Computed values

[vdW-DF] YFI2 in P63/mmc, no. 194, (11-20) plane strained biaxially by +3%: energy relative to the unstrained cell = 6.704 meV/atom, mean in-plane stress, positive in tension = 1.117 GPa
[r2SCAN+D3(BJ)] 3R-tungsten disulphide in R3m, no. 160, +2.4% axial strain along [1-100] at fixed cross-section: energy relative to the unstrained cell = 7.761 meV/atom, uniaxial stress, positive in tension = 5.745 GPa
[LDA] CaO2 (calcium peroxide) in C2/c, no. 15, (001) plane strained biaxially by -4.5%: energy relative to the unstrained cell = 35.17 meV/atom, mean in-plane stress, positive in tension = -11.45 GPa
[MACE-MPA-0 (machine-learned potential)] NbRuIrCo in Pmmm, no. 47, (001) plane strained biaxially by -1.6%: energy relative to the unstrained cell = 10.05 meV/atom, mean in-plane stress, positive in tension = -7.223 GPa
[PET-MAD-S 1.6 (machine-learned potential)] Sr2CuO3 (distrontium cuprate) in Immm, no. 71, +1% uniaxial deformation along [001]: energy relative to the unstrained cell = 0.754 meV/atom, uniaxial stress, positive in tension = 1.637 GPa
[optPBE-vdW] MgZn2Se3 in I-4m2, -3% biaxial strain in the (001) plane: energy relative to the unstrained cell = 9.265 meV/atom, mean in-plane stress, positive in tension = -2.004 GPa
[WC] TlTeS in P1, no. 1, (001) plane strained biaxially by +2.25%: energy relative to the unstrained cell = 1.876 meV/atom, mean in-plane stress, positive in tension = 0.490 GPa
[rVV10] InSbS3 in C2/m, no. 12, +1% (100) biaxial strain, out-of-plane dimension fixed: energy relative to the unstrained cell = 1.678 meV/atom, mean in-plane stress, positive in tension = 1.037 GPa
[r2SCAN+SOC] Cs3RbAu2P2 in Pm, no. 6, +3% (001) biaxial strain, out-of-plane dimension fixed: energy relative to the unstrained cell = 7.002 meV/atom, mean in-plane stress, positive in tension = 1.002 GPa
[MACE-MPA-0 (machine-learned potential)] ZnSiN2 (zinc silicon nitride) in P3m1, no. 156, +1.5% axial strain along [11-20] at fixed cross-section: energy relative to the unstrained cell = 2.129 meV/atom, uniaxial stress, positive in tension = 4.117 GPa
[PBEsol+D3(BJ)] BeCd2Te3 in P3m1, +2.4% biaxial strain in the (0001) plane, other dimensions held: energy relative to the unstrained cell = 9.960 meV/atom, mean in-plane stress, positive in tension = 2.317 GPa
[r2SCAN+D4] Hg3ZnSe4 in R3m, no. 160, (11-20) plane strained biaxially by +1%: energy relative to the unstrained cell = 1.387 meV/atom, mean in-plane stress, positive in tension = 0.813 GPa